{"compound": "amorphous oxide with a metal composition of In:Ga:Zn = 1:3:6", "system": "O atom (neighbours Ga at 1.87 Å (which has 4 O), Ga at 1.97 Å (5 O), Ga at 2.01 Å (5 O); 3.34 Å from the defect) at an O vacancy (charge +1; the missing O was bonded to 1 In, 1 Ga and 2 Zn; nearest metals Zn at 1.8 Å, Zn at 1.9 Å, Ga at 2.3 Å, In at 2.5 Å and Zn at 2.8 Å)", "method": "LAK on r2SCAN geometries", "remark": "not checked against measurements; a learned potential made the glass; this form is never the stable one in HSE06", "A_iso(¹⁷O) [MHz]": -44.9, "¹⁷O HFC tensor principal value of least magnitude [MHz]": -37.6, "intermediate-magnitude ¹⁷O A-tensor principal component [MHz]": -37.7, "largest-magnitude ¹⁷O A-tensor principal component [MHz]": -59.5}
{"compound": "amorphous Ga-Zn oxide (Ga:Zn = 2:1)", "system": "O atom (neighbours Ga at 1.80 Å (which has 4 O), Zn at 1.86 Å (3 O), Zn at 1.91 Å (4 O); 2.9 Å from the defect) at interstitial H (charge 0; as H on metal; nearest metals Zn at 1.7 Å, Zn at 2.8 Å, Ga at 3.2 Å, Ga at 3.3 Å and Ga at 3.4 Å)", "method": "DFT (r2SCAN)", "remark": "a learned potential made the glass; this form is never the stable one in HSE06", "A_iso(¹⁷O) [MHz]": -6.7, "¹⁷O HFC tensor principal value of least magnitude [MHz]": 2.4, "intermediate-magnitude ¹⁷O A-tensor principal component [MHz]": 3.0, "largest-magnitude ¹⁷O A-tensor principal component [MHz]": -25.5}
{"compound": "amorphous oxide with a metal composition of In:Ga:Zn = 2:1:2", "system": "O atom (neighbours Zn at 1.86 Å (which has 3 O), Ga at 1.94 Å (6 O), In at 2.14 Å (5 O); 3.13 Å from the defect) at an O vacancy (charge +1; the missing O was bonded to 1 In, 1 Ga and 1 Zn; nearest metals Ga at 1.7 Å, Zn at 2.0 Å, In at 2.1 Å, In at 3.3 Å and Zn at 3.4 Å)", "method": "DFT (r2SCAN)", "remark": "not checked against measurements; a learned potential made the glass; the structure isn't a minimum in HSE06; this form is never the stable one in HSE06", "A_iso(¹⁷O) [MHz]": -29.1, "¹⁷O HFC tensor principal value of least magnitude [MHz]": -16.9, "intermediate-magnitude ¹⁷O A-tensor principal component [MHz]": -17.2, "largest-magnitude ¹⁷O A-tensor principal component [MHz]": -53.1}
{"compound": "amorphous Ga-Zn oxide (Ga:Zn = 1:5)", "system": "O atom (neighbours Ga at 1.81 Å (which has 4 O), Zn at 1.91 Å (3 O), Zn at 1.95 Å (4 O); 5.72 Å from the defect) at an O vacancy holding one H (charge 0; as H on metal; the missing O was bonded to 4 Zn; nearest metals Zn at 1.8 Å, Zn at 1.8 Å, Zn at 2.2 Å, Zn at 2.7 Å and Zn at 3.3 Å)", "method": "HSE06 on r2SCAN geometries", "remark": "not checked against measurements; a learned potential made the glass; it may ionize in a larger cell; this form is never the stable one in HSE06", "A_iso(¹⁷O) [MHz]": -15.9, "¹⁷O HFC tensor principal value of least magnitude [MHz]": -8.7, "intermediate-magnitude ¹⁷O A-tensor principal component [MHz]": -8.9, "largest-magnitude ¹⁷O A-tensor principal component [MHz]": -30.1}
{"compound": "a-InGaZnO4 (cooling rate 270 K/ps)", "system": "O atom (neighbours Ga at 1.91 Å (which has 3 O), Zn at 1.99 Å (4 O), Zn at 2.06 Å (5 O), Zn at 2.12 Å (5 O); 2.01 Å from the defect) at an O vacancy (charge +1; the missing O was bonded to 2 In and 1 Ga; nearest metals Ga at 1.3 Å, In at 2.3 Å, In at 3.0 Å, Zn at 3.1 Å and Zn at 3.6 Å)", "method": "LAK on r2SCAN geometries", "remark": "not checked against measurements; a learned potential made the glass; it may ionize in a larger cell; this form is never the stable one in HSE06", "A_iso(¹⁷O) [MHz]": -73.0, "¹⁷O HFC tensor principal value of least magnitude [MHz]": -61.0, "intermediate-magnitude ¹⁷O A-tensor principal component [MHz]": -61.0, "largest-magnitude ¹⁷O A-tensor principal component [MHz]": -97.0}
{"compound": "amorphous In-Ga-Zn oxide (In:Ga:Zn = 5:1:6)", "system": "O atom (neighbours Zn at 2.02 Å (which has 4 O), Zn at 2.03 Å (4 O), In at 2.21 Å (6 O), In at 2.31 Å (5 O); 3.19 Å from the defect) at an O vacancy (charge +1; the missing O was bonded to 2 In and 2 Zn; nearest metals In at 2.0 Å, Zn at 2.0 Å, In at 2.5 Å, Zn at 2.7 Å and Zn at 3.1 Å)", "method": "LAK on r2SCAN geometries", "remark": "not checked against measurements; a learned potential made the glass; it may ionize in a larger cell; this form is never the stable one in HSE06", "A_iso(¹⁷O) [MHz]": -57.5, "¹⁷O HFC tensor principal value of least magnitude [MHz]": -51.4, "intermediate-magnitude ¹⁷O A-tensor principal component [MHz]": -51.6, "largest-magnitude ¹⁷O A-tensor principal component [MHz]": -69.4}
{"compound": "amorphous oxide with a metal composition of In:Ga:Zn = 1:3:2", "system": "O atom (neighbours Ga at 1.92 Å (which has 4 O), Zn at 2.00 Å (4 O), In at 2.17 Å (4 O), Zn at 2.19 Å (4 O); 3.05 Å from the defect) at an O vacancy (charge +1; the missing O was bonded to 2 In and 1 Ga; nearest metals In at 1.6 Å, In at 2.3 Å, Ga at 2.8 Å, Zn at 3.3 Å and Ga at 3.4 Å)", "method": "LAK on r2SCAN geometries", "remark": "not checked against measurements; a learned potential made the glass; this form is never the stable one in HSE06", "A_iso(¹⁷O) [MHz]": -36.9, "¹⁷O HFC tensor principal value of least magnitude [MHz]": -30.6, "intermediate-magnitude ¹⁷O A-tensor principal component [MHz]": -30.8, "largest-magnitude ¹⁷O A-tensor principal component [MHz]": -49.2}
{"compound": "amorphous Ga-Zn mixed oxide with a molar Ga-to-Zn ratio of 1:2", "system": "O atom (neighbours Zn at 1.90 Å (which has 3 O), Zn at 1.97 Å (4 O), Ga at 2.07 Å (4 O), Zn at 2.11 Å (4 O); 2.58 Å from the defect) at an O vacancy (charge +1; the missing O was bonded to 1 Ga and 3 Zn; nearest metals Ga at 2.0 Å, Zn at 2.1 Å, Zn at 2.3 Å, Zn at 2.4 Å and Zn at 3.5 Å)", "method": "LAK on r2SCAN geometries", "remark": "not checked against measurements; a learned potential made the glass; this form is never the stable one in HSE06", "A_iso(¹⁷O) [MHz]": -95.0, "¹⁷O HFC tensor principal value of least magnitude [MHz]": -86.0, "intermediate-magnitude ¹⁷O A-tensor principal component [MHz]": -86.0, "largest-magnitude ¹⁷O A-tensor principal component [MHz]": -112}
{"compound": "amorphous In-Ga-Zn oxide (In:Ga:Zn = 2:1:1)", "system": "O atom (neighbours Ga at 1.92 Å (which has 4 O), Zn at 2.00 Å (4 O), In at 2.14 Å (4 O), Zn at 2.24 Å (5 O); 2.98 Å from the defect) at an O vacancy (charge +1; the missing O was bonded to 3 In and 1 Zn; nearest metals In at 1.9 Å, Zn at 2.2 Å, In at 2.3 Å, In at 2.4 Å and Ga at 3.3 Å)", "method": "DFT (r2SCAN)", "remark": "not checked against measurements; a learned potential made the glass; this form is never the stable one in HSE06", "A_iso(¹⁷O) [MHz]": -48.4, "¹⁷O HFC tensor principal value of least magnitude [MHz]": -33.5, "intermediate-magnitude ¹⁷O A-tensor principal component [MHz]": -33.7, "largest-magnitude ¹⁷O A-tensor principal component [MHz]": -78.0}
{"compound": "amorphous In-Ga-Zn oxide (In:Ga:Zn = 1:1:2)", "system": "O atom (neighbours Ga at 1.82 Å (which has 3 O), Zn at 1.96 Å (4 O), In at 2.02 Å (4 O); 2.8 Å from the defect) at an O vacancy holding one H (charge 0; as H on metal; the missing O was bonded to 2 Ga and 1 Zn; nearest metals Ga at 1.9 Å, Zn at 2.5 Å, Ga at 2.7 Å, Zn at 3.1 Å and Zn at 3.2 Å)", "method": "HSE06 on r2SCAN geometries", "remark": "not checked against measurements; a learned potential made the glass; this form is never the stable one in HSE06", "A_iso(¹⁷O) [MHz]": -44.3, "¹⁷O HFC tensor principal value of least magnitude [MHz]": -34.2, "intermediate-magnitude ¹⁷O A-tensor principal component [MHz]": -34.8, "largest-magnitude ¹⁷O A-tensor principal component [MHz]": -63.9}
{"compound": "amorphous Ga-Zn mixed oxide with a molar Ga-to-Zn ratio of 1:1", "system": "O atom (neighbours Ga at 1.80 Å (which has 4 O), Ga at 1.81 Å (3 O); 3.43 Å from the defect) at an O vacancy holding one H (charge 0; as H on metal; the missing O was bonded to 1 Ga and 3 Zn; nearest metals Zn at 1.7 Å, Zn at 2.0 Å, Ga at 2.2 Å, Zn at 2.7 Å and Ga at 3.3 Å)", "method": "HSE06 on r2SCAN geometries", "remark": "not checked against measurements; a learned potential made the glass; this form is never the stable one in HSE06", "A_iso(¹⁷O) [MHz]": -29.8, "¹⁷O HFC tensor principal value of least magnitude [MHz]": -9.7, "intermediate-magnitude ¹⁷O A-tensor principal component [MHz]": -10.9, "largest-magnitude ¹⁷O A-tensor principal component [MHz]": -68.9}
{"compound": "amorphous oxide with a metal composition of In:Ga:Zn = 1:1:4", "system": "O atom (neighbours Zn at 1.90 Å (which has 3 O), Zn at 2.00 Å (4 O), Zn at 2.03 Å (5 O), Zn at 2.06 Å (4 O); 2.94 Å from the defect) at an O vacancy (charge +1; the missing O was bonded to 4 Zn; nearest metals Zn at 1.8 Å, Zn at 1.9 Å, Zn at 2.0 Å, Zn at 2.3 Å and Ga at 3.5 Å)", "method": "LAK on r2SCAN geometries", "remark": "not checked against measurements; a learned potential made the glass; this form is never the stable one in HSE06", "A_iso(¹⁷O) [MHz]": -15.0, "¹⁷O HFC tensor principal value of least magnitude [MHz]": -4.7, "intermediate-magnitude ¹⁷O A-tensor principal component [MHz]": -4.9, "largest-magnitude ¹⁷O A-tensor principal component [MHz]": -35.3}